Calculations on a surface Mo atom (bonded to H and 10 Mo, and to Si of the adsorbate; level with the adsorbate-free surface's top heavy atom; one of 2 alike) beside intact adsorbed SiH2(NMe2)2 on bare Mo(110) surface (at a coverage of 0.89/nm²) with PBEsol ΔSCF on r²SCAN+rVV10 geometries (remark: its lab check passed, but had no case like this) yield a Mo 3d5/2 binding energy (referenced to the Fermi level, calibrated to one measured line) of 227.61 eV and a ΔEB(Mo 3d5/2) relative to the substrate line of -0.28 eV.